Simulation summary

1. ordered NiTe0.25S0.75 (space group Pm), under uniaxial strain of +0.75% in the [100] direction: rVV10 density of states within about 0.2 eV of the Fermi level 0.800 states/eV per atom, energy relative to the unstrained cell 0.268 meV/atom, uniaxial stress, positive in tension 0.578 GPa
2. Ba2Zn2SiAl (space group P-6m2), on the lattice of Ba2Zn2SiSn: DFT (r2SCAN) density of states within about 0.2 eV of the Fermi level 0.560 states/eV per atom, Drude plasma energy (mean over directions) 3.091 eV, Drude plasma energy (in the basal plane) 3.764 eV, Drude plasma energy (along c) 0.570 eV, resistivity times mean free path, ρλ (mean over directions) 26.26 10⁻¹⁶ Ω m², resistivity times mean free path, ρλ (in the basal plane) 18.01 10⁻¹⁶ Ω m²
3. Au2 Cu1 Sn1 (space group R3m): DFT (PBEsol) density of states within about 0.2 eV of the Fermi level 0.345 states/eV per atom, mean Fermi velocity 9.792 10⁵ m/s, shear modulus (Hill average) 11.14 GPa, Young's modulus (Hill average) 32.33 GPa, elastic constant C11 141.2 GPa, elastic constant C12 108.5 GPa
4. F6 Rh1 Zn1 (space group R-3): DFT (PBEsol) density of states within about 0.2 eV of the Fermi level 0.825 states/eV per atom, spin polarisation near the Fermi level -95.30 %, largest spin moment on one atom 0.571 μB
5. Ga2 Mg1 Sr1 Zn1 (space group I-4m2), at a pressure of 1 GPa: r²SCAN+D3(BJ) density of states within about 0.2 eV of the Fermi level 0.383 states/eV per atom
6. CuNi3Al4 (space group Cmmm): WC density of states within about 0.2 eV of the Fermi level 0.319 states/eV per atom
7. Ga3 Ge2 Y3 Zn1 (space group P-62m): rSCAN density of states within about 0.2 eV of the Fermi level 0.310 states/eV per atom
8. La2 Ni1 Sn3 (space group Pmm2): DFT (r2SCAN) density of states within about 0.2 eV of the Fermi level 0.459 states/eV per atom, Drude plasma energy (mean over directions) 2.028 eV, resistivity times mean free path, ρλ (mean over directions) 42.63 10⁻¹⁶ Ω m²